When Zr$_2$Pd$_2$InSb in I$\bar{4}$2d, tetragonal is calculated with r2SCAN+SOC (remark: The undoped crystal's own electrons and holes change the coefficient by 10 μV/K or more up to 10¹⁹ per cm³ at 600 K and up to 10²⁰ at 900 K, and the second set's often at heavier doping and lower temperature too. Those values, of which some even have their sign reversed, hang on the gap, and on giving electrons and holes the same relaxation time. HSE06 gives these bands a gap of 0.63 eV), the ratio of electrical conductivity to relaxation time at 300 K without doping is 0.00013 ×10¹⁸ per Ω m s, the ratio of electrical conductivity to relaxation time at 600 K without doping is 0.070 ×10¹⁸ per Ω m s and the ratio of electrical conductivity to relaxation time at 900 K without doping is 0.73 ×10¹⁸ per Ω m s. We ran r2SCAN+SOC on Be$_2$SnSiAs$_4$ in I$\bar{4}$, tetragonal (remark: The undoped crystal's own electrons and holes change the coefficient by 10 μV/K or more up to 10¹⁸ per cm³ at 900 K, and the second set's often at heavier doping and lower temperature too. Those values hang on the gap, and on giving electrons and holes the same relaxation time. r2SCAN usually makes a gap too narrow. HSE06 gives these bands a gap of 1.20 eV) and found that its undoped electrical conductivity over relaxation time along the a axis at 600 K is 0.00076 ×10¹⁸ per Ω m s, its undoped electrical conductivity over relaxation time along the a axis at 900 K is 0.026 ×10¹⁸ per Ω m s, its undoped conductivity σ along lattice vector c divided by scattering time τ at 600 K is 0.00043 ×10¹⁸ per Ω m s and its undoped conductivity σ along lattice vector c divided by scattering time τ at 900 K is 0.015 ×10¹⁸ per Ω m s.